With r2SCAN, we obtain for rhombohedral Bi2 Ti3 [R3̄m] a site magnetic moment (max.) of 0.69 Bohr magnetons, a Js of 0.00 T, an absolute value of the spin polarization at EF of 0.00 % and an energy of the lowest non-ferromagnetic order relative to the ferromagnetic state of -26 meV per magnetic atom.